First-principles data

Q: What does r²SCAN on HSE06 geometries give for Li at the Zn position adjacent to a Zn monovacancy (LiZn–VZn) in ZnO (charge -2, spin 1/2, about C1 symmetry, nucleus: Zn with 4 O at 1.93 to 1.99 Å, 3.48 Å from the atom with the most spin) (remark: the isotropic part lacks core polarization)?
A: The isotropic ⁶⁷Zn hyperfine coupling a is -2.58 MHz and the axial ⁶⁷Zn hyperfine coupling b (A∥ = a + 2b) is 0.11 MHz.

Task: estimate the rev-vdW-DF2 result for CH3CHCH* → CH3CCH* + H* on the Mo/Si-terminated (110) surface of tetragonal MoSi2.
Answer: C-H distance in the transition state (breaking bond) 1.55 Å, magnitude of the transition state's imaginary frequency (rigid slab) 607 cm-1, net Bader charge on the adsorbate in the transition state -1.63 e and zero-point correction to the forward barrier -0.14 eV

Q: What does HSE06 give for substitutional As (AsC) in diamond (C) (charge 0, spin 1/2, about C3v symmetry, nucleus: C with 4 C at 1.54 Å, 4.64 Å from the atom with the most spin, mean of 3 alike) (remark: the cell is far too small for this state)?
A: The isotropic ¹³C hyperfine coupling a is 31.2 MHz, the axial ¹³C hyperfine coupling b (A∥ = a + 2b) is 0.22 MHz, the net spin on the atom (in its Voronoi cell) is 0.006 electrons, the net s spin on the atom (in its PAW sphere) is 0.004 electrons and the net p spin on the atom (in its PAW sphere) is 0.001 electrons.

Task: estimate the PBEsol on r²SCAN+rVV10 geometries result for a shorted metal-ferroelectric-metal structure of Pca2_1 Hf0.5Zr0.5O2(111) with Ru(0001) as top and bottom electrodes (6 cation planes thick, ordered alloy, hcp Ru strained to fit the film, abrupt single-domain model, polarization counted from cubic fluorite, with 1/4 O removed for each outermost cation at its top interface, polarized toward the top interface) (remark: not checked against measurements).
Answer: shift of the top interface's electron barrier from the stoichiometric interface's -0.15 eV

Task: estimate the LDA result for anatase TiO2 with 1 In for Ti and 1 Sb for Ti in 8 formula units (lowest arrangement found, stress-free) (remark: the same calculation in r2SCAN+rVV10 missed its lab check; these methods wrongly put other TiO2 phases below rutile).
Answer: energy relative to the rutile phase 42.1 meV per formula unit

Task: estimate the PBE0-D3(BJ)/SMD//B3LYP-D4 with no outer waters result for the ligand exchange [Cu(H2O)4]⁺ + CH5N → [Cu(CH5N)(H2O)3]⁺ + H2O in water (ligand, in any protonation state: methylamine) (remark: the same calculation in ωB97M-V/SMD missed its lab check; the method's mean absolute error on like measurements is 8.8 log units).
Answer: log10 of the binding constant at 25 °C 6.7

Task: estimate the r²SCAN+rVV10 result for polar orthorhombic (Pca21) HfO2 with La on 12.5% of the cation sites and compensating vacancies on 3.12% of the O sites ((001) film at -2% biaxial strain, one quasi-random Hf28La4O62 cell) (remark: the polar phase is strongly distorted).
Answer: effective coordination number of La 7.4, mean bond length of La 2.422 Å, effective coordination number of Hf 6.5, mean bond length of Hf 2.113 Å, effective coordination number of O 3.2 and mean bond length of O 2.125 Å

Task: estimate the r2SCAN result for an O atom (bonded to 2 Ga and 1 Zn; 2.57 Å from the defect) at interstitial H (charge -1; as H on metal; nearest metals Zn at 1.6 Å, Ga at 2.0 Å, Zn at 3.0 Å, Zn at 3.1 Å and In at 3.2 Å) in low-density a-InGaZnO4 (ρ = 5.53 g/cm³) (remark: such values missed their lab check; a learned potential made the glass; usually not the lowest form at this charge).
Answer: quadrupole coupling C_Q of ¹⁷O 5.65 MHz and field-gradient asymmetry η 0.56

Task: estimate the r2SCAN result for a Ga atom (bonded to 6 O; to 5 O without the defect; 2.81 Å from the defect) at interstitial H (charge -1; as a hydroxyl; nearest metals Ga at 2.3 Å, Ga at 2.4 Å, In at 2.6 Å, Ga at 2.8 Å and Ga at 3.0 Å) in a-In-Ga-O (cation ratio In:Ga = 1:5) (remark: not checked against measurements; a learned potential made the glass; metals trap two of the electrons, and in HSE06 such forms are almost never as stable as charge +1; without the cell's charged background, about 0.2 eV higher per unit of positive charge; with the core hole its sign may differ).
Answer: initial-state Ga 1s binding-energy shift (relative to its element's mean in the defect-free film) -0.52 eV and initial-state Ga 1s binding-energy shift (relative to the same atom without the defect) -0.67 eV

Task: estimate the binary-encounter-Bethe (BEB) theory on Hartree-Fock orbitals with an ωB97M-V threshold result for gaseous Co(NMe2) (name: (dimethylamido)cobalt) (remark: not checked against measurements; its ionization threshold is unsure; Hartree-Fock's electronic state may differ from DFT's; a ground state's spin is unsure; spin-contaminated).
Answer: total electron-impact ionization cross section at 50 eV 10.8 Å², total electron-impact ionization cross section at 70 eV 11.3 Å², total electron-impact ionization cross section at 100 eV 11.1 Å², total electron-impact ionization cross section at 200 eV 9.05 Å², total electron-impact ionization cross section at 500 eV 5.55 Å² and total electron-impact ionization cross section at 1000 eV 3.45 Å²

Q: What does r²SCAN + spin-orbit coupling give for Cu2SnTe3 (Imm2) (r2SCAN structure, axes a < c < b) (remark: without dispersion, so weakly bound layers or chains may lie too far apart; its Fermi surface is small, so slight doping could change this greatly; it has a gap, or nearly one, in some functional, so may be no metal)?
A: The ballistic conductance per area (across the (001) plane) is 0.0299 ×10¹⁵ S/m², the ballistic conductance per area (across the (100) plane) is 0.0384 ×10¹⁵ S/m², the ballistic conductance per area (across the (010) plane) is 0.0268 ×10¹⁵ S/m², the ballistic conductance per area (across the (110) plane) is 0.0373 ×10¹⁵ S/m², the ballistic conductance per area (across the (101) plane) is 0.0384 ×10¹⁵ S/m² and the ballistic conductance per area (across the (011) plane) is 0.0311 ×10¹⁵ S/m².

Task: estimate the rev-vdW-DF2//r²SCAN+rVV10 result for the reaction Ru(chd)(CO)3 → Ru(chd)(CO)2* + CO* (Ru(chd)(CO)3 = tricarbonyl(1,3-cyclohexadiene)ruthenium) at a full inhibitor layer of pyridine (bound by pyridine → pyridine*; 2.5 per nm²) on pristine Ru(0001) (1.57 nm² cell) (remark: not checked against measurements; the inhibitors move aside, over an unknown barrier).
Answer: reaction energy (from the separated reactants to the adsorbed products) -1.88 eV